First-principles data

compound  space group  system  method  remark  result
perovskite BaTiO3 with 2 Na for Ba and 2 Ta for Ti in 8 formula units  -  one quasi-random cell, stress-free, space group Cm, pseudocubic axes a ≤ b ≤ c  PBEsol  the same calculation in PBEsol on the r2SCAN+rVV10 structure missed its lab check  high-frequency dielectric constant along a 5.81; ε^∞_bb 5.81; optical dielectric constant along the c axis 5.54
amorphous In-Zn mixed oxide with a molar In-to-Zn ratio of 1:2  -  In atom (bonded to 5 O; 3.28 Å from the defect) at an O vacancy (charge +2; the missing O was bonded to 5 Zn; nearest metals Zn at 2.0 Å, Zn at 2.1 Å, Zn at 2.1 Å, Zn at 2.5 Å and Zn at 2.5 Å)  r²SCAN  not checked against measurements; a learned potential made the glass; includes a lasting rearrangement of the glass; without the cell's charged background, about 0.2 eV higher per unit of positive charge; with the core hole its sign may differ  initial-state indium 1s core-electron binding energy minus its mean value in the film without defects -0.19 eV; initial-state indium 1s core-electron binding energy minus that of the same atom without the defect -0.21 eV
reaction Rh(acac)(cod)* → Rh(CH3C(O)CHC(CH2)O)(cod)* + H* on Rh(211) precovered with 11.2 H per nm²  -  1.78 nm² cell, acac: acetylacetonate, cod: 1,5-cyclooctadiene  rev-vdW-DF2  this method missed its lab check on clean surfaces' barriers; any barrier to entering the layer is left out  apparent activation energy relative to the gas-phase reactant -1.67 eV
reaction Zr(CH3O)(MeCp)2(CH3)* → Zr(CH3O)(MeCp)(CH3)* + (MeCp)* on Si-terminated ZrSi2(021) (axes c < a < b)  -  -  RPBE//rev-vdW-DF2  this method puts whole depositions too far uphill  energy of reaction with all species adsorbed separately 0.18 eV
reaction Co(acac)2* → Co(CH3C(O)CHC(CH2)O)(acac)* + H* on Si-terminated CoSi2(111) precovered with 2.7 acac per nm²  -  1.49 nm² cell, acac: acetylacetonate  harmonic transition-state theory on RPBE//rev-vdW-DF2  the barrier may be far too high, as the path may not begin at the reactant's lowest pose; the surface itself rearranges; the layer rearranges into a higher form than its reference, and a lower one may exist; the search may have missed a lower arrangement of the layer; may be too fast, as any rise to the separated fragments isn't counted  log10 of the reactive sticking probability at 300 °C, assuming no blocking by the layer -30.5
WN  Pm-3m  Ar trapped at a vacancy of W, Ar next to 3 W and 7 N, host N displaced off the lattice sites, including the vacancy's formation, Ar taken from Ar gas, removed W referred to the pure element  PBEsol on rescaled r2SCAN geometries  not checked against measurements  E<sub>sol</sub> (no ZPE) 7.73 eV; energy of dissolution (r2SCAN ZPVE included) 7.78 eV
amorphous In-Ga mixed oxide with a molar In-to-Ga ratio of 1:2  -  O atom (bonded to 1 In and 2 Ga; 2.95 Å from the defect) at an O vacancy holding one H (charge -1; as H on metal; the missing O was bonded to 3 Ga; nearest metals Ga at 2.0 Å, Ga at 2.0 Å, Ga at 2.6 Å, In at 3.2 Å and Ga at 3.3 Å)  HSE06 on r2SCAN geometries  such values missed their lab check; a learned potential made the glass; metals trap two of the electrons, and in HSE06 such forms are almost never as stable as charge +1  ¹⁷O quadrupole coupling constant (C_Q) 5.74 MHz
BaF2  Fm-3m  fluorite-type structure, in shear on (111) along [11-2], other stresses relaxed  RPBE  -  shear force per unit deformed area at 21% shear strain 4.27 GPa; shear force per unit deformed area at 24.5% shear strain 4.76 GPa; shear force per unit deformed area at 26.7% shear strain 4.83 GPa
NaCl-type MgO–ZnO superlattice with (110) orientation  -  1 and 1 cation planes in turn, stress-free, space group P4/mmm, pseudocubic axes a ≤ b  PBEsol  the same calculation in PBEsol on the r2SCAN+rVV10 structure missed its lab check  high-frequency dielectric constant along a 4.27; ε^∞_bb 4.27; optical dielectric constant along the c axis 4.28
polar o-ZrO<sub>2</sub> co-doped on the cation sublattice with Si (3.12%) and Sn (3.12%)  -  stress-free, one quasi-random Zr30SiSnO64 cell, single domain, axis 1 the long one and 3 along the polarization as counted from fluorite  r2SCAN+rVV10  not checked against measurements  piezoelectric modulus d<sub>33</sub> -3.6 pm/V; piezoelectric modulus d<sub>31</sub> -6.3 pm/V; piezoelectric modulus d<sub>32</sub> -3.5 pm/V; piezoelectric modulus d<sub>15</sub> -6.8 pm/V; piezoelectric modulus d<sub>24</sub> 12.0 pm/V; effective piezoelectric coefficient d33,f of a clamped film along c -6.02 pm/V
reaction Cu(P(CH3)3)(acac)* → Cu(CH3C(O)CHC(CH2)O)(P(CH3)3)* + H* on Al-terminated θ-CuAl2(001) precovered with 1.6 acac per nm²  -  1.83 nm² cell, acac: acetylacetonate  r2SCAN+rVV10//rev-vdW-DF2  the same calculation in rev-vdW-DF2 missed its lab check on clean surfaces' barriers; the surface itself rearranges  transition-state energy relative to that on the clean surface, both referenced to the gas phase -0.10 eV
clean Mo(110)  -  C atom (in C8H20N2Si; bonded to 3 H and C; 4.0 Å above the adsorbate-free surface's top heavy atom; one of 2 alike) of reacted SiH2(NEt2)2 (split into C8H21N2Si (on Mo) and H (on Mo)), coverage 0.65 per nm²  PBEsol ΔSCF on r2SCAN+rVV10 geometries  not checked against measurements; other products may be lower  core-level C 1s binding-energy shift (relative to C bonded to 3 H and C in gaseous SiH2(NEt2)2, after adding the adsorbate-free surface's work function) -0.88 eV
4H-silicon carbide  P6<sub>3</sub>mc, No. 186  O<sub>C</sub>-Sc<sub>Si</sub>, in its lowest form at each charge  DD-r2SCAN  not checked against measurements  minimum principal component of the elastic dipole tensor for q = 0 (positive = expansive) 7.8 eV; median of the three elastic dipole tensor eigenvalues for the defect with charge 0 (positive when the crystal tends to expand) 10.4 eV; highest principal component of the elastic dipole tensor, P<sub>max</sub> (charge state 0, positive for expansion of the host) 25.3 eV
formation of HCO* and OH* from HCOOH* on ruthenium (0001) precovered with CH<sub>3</sub> at an areal density of 5.9 × 10¹⁴ cm⁻²  -  1.02 nm² cell  optB88-vdW//rev-vdW-DF2  the same calculation in rev-vdW-DF2 missed its lab check on clean surfaces' barriers; an adsorbed state may be short-lived  E<sub>a</sub>,rev (from separately adsorbed products) 0.75 eV
Mg/Nb(110), single adatom at a close-packed step  -  -  RPBE  the same calculation in r2SCAN+rVV10 missed its lab check on barriers; the slab's magnetism may be an artefact  energy barrier for adatom hops across the upper terrace 0.078 eV; hopping activation energy along the base of the step 0.134 eV; activation energy for hopping down over the step edge, starting at the upper edge 0.456 eV; ESB for a descending hop (descent transition state relative to terrace transition state) 0.426 eV; descent saddle-point energy for the exchange mechanism, relative to the upper-edge adsorption site 0.976 eV; Ehrlich–Schwöbel barrier via atomic exchange (saddle-point energy at the step minus that on the terrace) 0.947 eV
cubic lanthanum oxide  Ia-3, No. 206  F<sub>i</sub>  r²SCAN  -  Q<sub>Bader</sub>(F), q = -1 -0.83 e